{"formula": "NbSe2Br2", "sg": "C2/m", "case": "+3.6% biaxial strain in the (001) plane, other dimensions held", "xc": "r²SCAN+D3(BJ)-ATM", "remark": "doubtful", "mean high-frequency relative permittivity": 6.194, "static refractive index n(0) averaged over directions": 2.489}
{"formula": "CsCl-type rubidium iodide", "xc": "PBEsol", "mean high-frequency relative permittivity": 3.365, "lab value": "RbI (rock salt, Fm-3m): electronic permittivity 2.7"}
{"formula": "caesium silver antimony chloride double perovskite", "sg": "No. 225", "case": "under biaxial strain of -1.5% in the (001) plane", "xc": "PBEsol", "mean high-frequency relative permittivity": 4.924, "static refractive index n(0) averaged over directions": 2.219, "optical birefringence (extraordinary minus ordinary)": -0.058}
{"formula": "beta-NaS", "sg": "P63/mmc", "xc": "PBE+D3(BJ)", "remark": "doubtful", "mean high-frequency relative permittivity": 4.093, "static refractive index n(0) averaged over directions": 2.023}
{"formula": "ordered Mg0.5Zn0.5Se", "sg": "No. 156", "xc": "PBE+D3(BJ)", "mean high-frequency relative permittivity": 5.916, "static refractive index n(0) averaged over directions": 2.432}
{"formula": "zinc-blende GeC", "sg": "F-43m", "case": "+1% biaxial strain in the (001) plane", "xc": "LDA", "mean high-frequency relative permittivity": 7.997, "static refractive index n(0) averaged over directions": 2.828, "optical birefringence (extraordinary minus ordinary)": -0.027}
{"formula": "CuAu-ordered GaInP2", "sg": "P-4m2", "xc": "PBEsol", "remark": "doubtful", "mean high-frequency relative permittivity": 11.32, "static refractive index n(0) averaged over directions": 3.364}
{"formula": "NaCl-type caesium bromide", "xc": "PBEsol", "mean high-frequency relative permittivity": 2.659, "static refractive index n(0) averaged over directions": 1.631, "optical birefringence (extraordinary minus ordinary)": 0.000, "lab value": "CsBr (Pm-3m): electronic permittivity 2.78; CsBr (cubic, Pm-3m): refractive index 1.6984 (at 589 nm, 298 K)"}
{"formula": "tetragonal lanthanum oxide chloride", "xc": "PBE+D3(BJ)", "mean high-frequency relative permittivity": 4.288, "static refractive index n(0) averaged over directions": 2.071, "optical birefringence (extraordinary minus ordinary)": -0.060}
{"formula": "TiPbO2Te", "sg": "No. 99", "xc": "PBEsol", "remark": "doubtful", "mean high-frequency relative permittivity": 12.65, "static refractive index n(0) averaged over directions": 3.557}
{"formula": "zinc-blende AlP", "sg": "F-43m", "xc": "PBE", "mean high-frequency relative permittivity": 8.118, "static refractive index n(0) averaged over directions": 2.849, "optical birefringence (extraordinary minus ordinary)": 0.000, "lab value": "electronic permittivity 7.5 (sphalerite, derived from refractive index measurements), refractive index 3 (zincblende, 300 K)"}
{"formula": "SrTiO3", "sg": "P4mm", "xc": "PBEsol", "mean high-frequency relative permittivity": 6.266, "static refractive index n(0) averaged over directions": 2.503, "lab value": "SrTiO3 (cubic, Pm-3m): refractive index 2.41 (mean index); SrTiO3 (perovskite, Pm-3m): electronic permittivity 5.2"}
{"formula": "AuCsTe", "sg": "No. 51", "case": "-3.6% (001) biaxial strain, out-of-plane dimension fixed", "xc": "PBEsol", "remark": "doubtful", "mean high-frequency relative permittivity": 8.103, "static refractive index n(0) averaged over directions": 2.846}
{"formula": "rock salt calcium monotelluride", "sg": "No. 225", "xc": "PBE", "mean high-frequency relative permittivity": 6.588, "static refractive index n(0) averaged over directions": 2.567, "optical birefringence (extraordinary minus ordinary)": 0.000}
{"formula": "PdNa2C2", "sg": "No. 164", "case": "under biaxial strain of -2% in the (0001) plane", "xc": "PBEsol", "remark": "doubtful", "mean high-frequency relative permittivity": 7.956, "static refractive index n(0) averaged over directions": 2.821}
{"formula": "ZnRbCO3F", "sg": "No. 187", "xc": "LDA", "remark": "doubtful", "mean high-frequency relative permittivity": 3.146, "static refractive index n(0) averaged over directions": 1.774}
{"formula": "potassium metaniobate", "sg": "No. 99", "case": "under biaxial strain of -0.8% in the (001) plane", "xc": "PBE", "mean high-frequency relative permittivity": 5.208, "static refractive index n(0) averaged over directions": 2.282, "optical birefringence (extraordinary minus ordinary)": -0.345, "lab value": "unstrained KNbO3 (Amm2): electronic permittivity 4.69, refractive index 2.3; unstrained KNbO3 (orthorhombic, Amm2): size of the birefringence 0.1323 (single crystal, at 1064 nm)"}
{"formula": "ordered Hf0.5Zr0.5O2", "sg": "No. 88", "case": "under biaxial strain of +4.5% in the (001) plane", "xc": "PBEsol", "mean high-frequency relative permittivity": 5.464, "static refractive index n(0) averaged over directions": 2.338, "optical birefringence (extraordinary minus ordinary)": -0.210}
{"formula": "Al2ScN3", "sg": "No. 186", "xc": "AM05", "mean high-frequency relative permittivity": 5.521, "static refractive index n(0) averaged over directions": 2.350, "optical birefringence (extraordinary minus ordinary)": -0.003}
{"formula": "ordered Sc0.5Al0.5N", "sg": "No. 123", "case": "under biaxial strain of -1% in the (110) plane", "xc": "LDA", "remark": "doubtful", "mean high-frequency relative permittivity": 9.919}
{"formula": "tetragonal lithium metaborate", "case": "-1.5% [001] uniaxial strain, lateral dimensions fixed", "xc": "PBEsol", "mean high-frequency relative permittivity": 2.974, "static refractive index n(0) averaged over directions": 1.724, "optical birefringence (extraordinary minus ordinary)": 0.017}
{"formula": "alpha-caesium chloride", "sg": "No. 221", "case": "pressure: 2 GPa", "xc": "LDA", "mean high-frequency relative permittivity": 3.326, "static refractive index n(0) averaged over directions": 1.824, "optical birefringence (extraordinary minus ordinary)": 0.000, "lab value": "CsCl (Pm-3m) at ambient pressure: electronic permittivity 2.67 (low temperature); CsCl (cubic, Pm-3m) at ambient pressure: refractive index 1.626 (at 1000 nm)"}
{"formula": "rock-salt LiBr", "sg": "Fm-3m", "xc": "PBEsol", "mean high-frequency relative permittivity": 3.543, "static refractive index n(0) averaged over directions": 1.882, "optical birefringence (extraordinary minus ordinary)": 0.000, "lab value": "electronic permittivity 3.161, refractive index 1.784 (at 589 nm, 298 K)"}
{"formula": "tetragonal zirconium oxide sulfide", "case": "uniaxial strain ∥ [110]: +2%", "xc": "PBEsol", "remark": "doubtful", "mean high-frequency relative permittivity": 10.49, "static refractive index n(0) averaged over directions": 3.239}
{"formula": "B3NP2", "sg": "No. 156", "xc": "PBEsol", "remark": "doubtful", "mean high-frequency relative permittivity": 8.442, "static refractive index n(0) averaged over directions": 2.905}
{"formula": "titanium orthosilicate", "sg": "No. 65", "xc": "PBEsol", "remark": "doubtful", "mean high-frequency relative permittivity": 5.744, "static refractive index n(0) averaged over directions": 2.397}
{"formula": "ordered Cd0.5Hg0.5Br2", "sg": "No. 115", "case": "under biaxial strain of -0.75% in the (001) plane", "xc": "PBE+D3(BJ)", "mean high-frequency relative permittivity": 4.299}
{"formula": "MgKSb", "sg": "No. 129", "case": "-4.5% (110) biaxial strain, out-of-plane dimension fixed", "xc": "LDA", "remark": "doubtful", "mean high-frequency relative permittivity": 7.718, "static refractive index n(0) averaged over directions": 2.778}
{"formula": "dicesium oxide", "sg": "No. 166", "case": "uniaxial strain ∥ [1-100]: -3%", "xc": "PBE", "remark": "doubtful", "mean high-frequency relative permittivity": 4.648, "static refractive index n(0) averaged over directions": 2.156}
{"formula": "CuBr-IV", "sg": "P4/nmm", "case": "+1.5% biaxial strain in the (001) plane", "xc": "PBE+D4", "remark": "doubtful: the cell may not be fully relaxed", "mean high-frequency relative permittivity": 5.491, "static refractive index n(0) averaged over directions": 2.343, "lab value": "unstrained CuBr (F-43m): electronic permittivity 4.4, refractive index 2.12 (printed as n_e)"}
{"formula": "barium aluminum niobate", "sg": "No. 123", "xc": "PBE", "remark": "doubtful", "mean high-frequency relative permittivity": 5.263, "static refractive index n(0) averaged over directions": 2.294}
{"formula": "GeSnO4", "sg": "Cmmm", "xc": "PBEsol", "remark": "doubtful", "mean high-frequency relative permittivity": 4.646, "static refractive index n(0) averaged over directions": 2.155}